{"formula": "rhombohedral Al₃MoO₆", "sg": "No. 146", "case": "start: HSE06", "xc": "spin-polarised G0W0@HSE06 (with r2SCAN+U's spin-orbit coupling added)", "G0W0(HSE06) quasiparticle gap including SOC [eV]": 4.88, "CBM spin splitting (G0W0+SOC, HSE06 starting point) [eV]": 0.00, "energy of the lowest unoccupied d state above the CBM (G0W0 on HSE06, with SOC) [eV]": 0.00}